First-principles data

compound; space group; case; theory; mean atomic volume [Å³ per atom]
monoclinic Ga3SeS2; No. 12; ε_biax = +0.8% in the (010) plane; PET-MAD-S 1.6+D3(BJ) (machine-learned potential); 23
tetragonal Ti2ZrBa3O9; No. 99; ε_biax = -2.4% in the (001) plane; CHGNet 0.3.0 (machine-learned potential); 14
trigonal ordered GaAs0.5Sb0.5; No. 156; -; WC; 26
orthorhombic GaBO2S; No. 46; -; PET-MAD-S 1.6 (machine-learned potential); 13